a Si dangling bond back-bonded to two O atoms and one Si atom near the SiO$_{2}$/Si$_{0.75}$Ge$_{0.25}$(110) interface (Si$_{0.75}$Ge$_{0.25}$ strained to Si) (1.4 Å into the amorphous SiO2 from interface 1, total charge -1, reaction: Si-H → H in one of that atom's back bonds) was studied in HSE06 (remark: one path at one site in one model; the bonds that change differ from those named; the reactants have a lower arrangement; this method missed its lab check), where its energy of the initial state relative to the neutral passivated site alone and an electron at the conduction edge of Si0.75Ge0.25 equals 2.61 eV.